r2SCAN meta-GGA predicts that the barium palladium silicide BaPd5Si3 (Cmcm) has an interband ε2 (0.5 eV) of 57, an interband ε2 (0.75 eV) of 50, an interband ε2 (1 eV) of 35, an interband ε2 (1.25 eV) of 28, an interband ε2 (1.5 eV) of 24 and an interband ε2 (2 eV) of 15.
r2SCAN meta-GGA predicts that the thorium rhodium silicide ThRh2Si2 (I4/mmm) has an interband ε2 (3 eV) of 12 and an interband ε2 (5 eV) of 9.1.
r2SCAN meta-GGA gives the lithium silver germanide Li4AgGe (Cmcm) an interband ε2 (3 eV) of 6.3 and an interband ε2 (5 eV) of 4.8.
r2SCAN meta-GGA predicts that intermetallic Sr2AgAu3 (Cm) has an interband ε2 (0.5 eV) of 57, an interband ε2 (0.75 eV) of 28, an interband ε2 (1 eV) of 15, an interband ε2 (1.25 eV) of 10, an interband ε2 (1.5 eV) of 12 and an interband ε2 (2 eV) of 15.
r2SCAN meta-GGA predicts that intermetallic La2IrAu3Al4 (P-4m2) has an interband ε2 (0.5 eV) of 78, an interband ε2 (0.75 eV) of 50, an interband ε2 (1 eV) of 33, an interband ε2 (1.25 eV) of 25, an interband ε2 (1.5 eV) of 17 and an interband ε2 (2 eV) of 13.
r2SCAN meta-GGA predicts that the lanthanum antimonide La7Sb (Fm-3m) has an interband ε2 (3 eV) of 8.7 and an interband ε2 (5 eV) of 5.5.
r2SCAN+rVV10 predicts that tetradymite-type Hf2PTe2 (R-3m) has an interband ε2 (0.5 eV) of 19, an interband ε2 (0.75 eV) of 14, an interband ε2 (1 eV) of 5.5, an interband ε2 (1.25 eV) of 5.1, an interband ε2 (1.5 eV) of 5.1 and an interband ε2 (2 eV) of 7.1.
r2SCAN meta-GGA predicts that the copper magnesium indium fluoride CuMgInF6 (P4_2nm) has an interband ε2 (3 eV) of 0.01 and an interband ε2 (5 eV) of 0.08.
r2SCAN meta-GGA predicts that La2Zn2Sn3 (Cmcm) has an interband ε2 (0.5 eV) of 66, an interband ε2 (0.75 eV) of 51, an interband ε2 (1 eV) of 38, an interband ε2 (1.25 eV) of 28, an interband ε2 (1.5 eV) of 24 and an interband ε2 (2 eV) of 25.
r2SCAN meta-GGA predicts that Ti2AlN (R-3m) has an interband ε2 (0.5 eV) of 38, an interband ε2 (0.75 eV) of 36, an interband ε2 (1 eV) of 30, an interband ε2 (1.25 eV) of 27, an interband ε2 (1.5 eV) of 23 and an interband ε2 (2 eV) of 19.
r2SCAN meta-GGA gives intermetallic HfZrCoNi (F-43m) an interband ε2 (3 eV) of 13 and an interband ε2 (5 eV) of 13.
r2SCAN meta-GGA gives the gadolinium scandium silicide GdScSi (I4/mmm) an interband ε2 (0.5 eV) of 18, an interband ε2 (0.75 eV) of 17, an interband ε2 (1 eV) of 16, an interband ε2 (1.25 eV) of 15, an interband ε2 (1.5 eV) of 18 and an interband ε2 (2 eV) of 20.